Calculated properties

aqueous reaction SiF₃-NHSiF₃ + F⁻ (Si–N cleavage, SiN_x cluster model), 3 further explicit waters, etchant at 1 mol/L, associative path
functional: LC-ωPBE-D3(BJ)/SMD//B3LYP-D4
remark: this method missed its lab check; ωB97M-V's Si-N barriers are far below those from measured etch rates
largest free energy barrier at 25 °C measured from the reactants or any preceding minimum: 52.6 kJ mol⁻¹
log10 of the per-bond transition state theory rate in s⁻¹ at 25 °C in 1 M etchant: 3.6